| Formula | Symmetry | System | Method | Remark | Isotropic ¹⁷O HFCC [MHz] | ¹⁷O axial hyperfine parameter b with A∥ = a + 2b [MHz] |
|---|---|---|---|---|---|---|
| α-quartz silicon dioxide | P3_221 | pair made of substitutional nitrogen on the oxygen site and copper in an interstitial position, charge +1, spin 1/2, about C1 symmetry, nucleus: O with 2 Si at 1.61 to 1.63 Å, 2.82 Å from the atom with the most spin | r2SCAN on HSE06 geometries | in a test radical the isotropic part was over 25% off the all-electron value | -2.12 | -1.41 |